Ca2MgMoO6 (space group P21/c), (10-1) surface, ending in O over O
functional: r2SCAN
calculated surface band gap: 2.33 eV

cubic LiEu2(CN2)Br3(100) slab (space group Fd-3m, cubic), half a plane of Br termination above Br
functional: r2SCAN
calculated surface band gap: 1.08 eV

orthorhombic AgScSnS4 (silver scandium tin sulfide) (space group Imma, orthorhombic), (011)-oriented surface, half a plane of Sn termination above Ag
functional: r2SCAN
calculated surface band gap: 0.00 eV

wurtzite beryllia(21-30) slab, BeO termination above BeO
functional: r2SCAN
calculated surface band gap: 6.77 eV

rhombohedral cobalt zirconium hexafluoride(10-14) slab, half a plane of F termination above half a plane of F and CoZrF2
functional: r2SCAN+U
calculated surface band gap: 3.16 eV

MgZnMnF6 (space group P-31c), (10-10) surface, ending in half a plane of Mn2F4 over MgZnF4
functional: r2SCAN+U
calculated surface band gap: 3.95 eV

orthorhombic PbVO3Cl(100) slab (space group Pnma, orthorhombic), Pb termination above O
functional: r2SCAN+rVV10
calculated surface band gap: 2.29 eV

orthorhombic perovskite thulium orthoferrite(001) slab, 2 O termination above O
functional: r2SCAN+U
remark: 4f levels left out
calculated surface band gap: 2.71 eV

trigonal AgSbTeO6(10-12) slab (space group P-31c, trigonal), 2 O termination above 2 O and SbTe
functional: r2SCAN
calculated surface band gap: 0.70 eV

monoclinic CaNbF6 (calcium niobium fluoride) (space group C2/m, monoclinic), (11-1)-oriented surface, F termination above CaNbF4
functional: r2SCAN
calculated surface band gap: 0.32 eV

triclinic SrV(BO3)2(10-1) slab (space group P-1, triclinic), O termination above half a plane of Sr and B
functional: r2SCAN+U
calculated surface band gap: 1.27 eV

orthorhombic Ca2ZrS4 (calcium zirconium sulfide) (space group Pbam, orthorhombic), (111)-oriented surface, 2 S termination above Ca
functional: r2SCAN
calculated surface band gap: 1.60 eV

tetragonal YScO2S(100) slab (space group P4mm, tetragonal), half a plane of YO termination above ScOS
functional: r2SCAN
calculated surface band gap: 2.40 eV